{"formula": "NbOSe", "sg": "P63mc", "xc": "PBE+D3(BJ)", "E_f [eV atom⁻¹]": -1.47}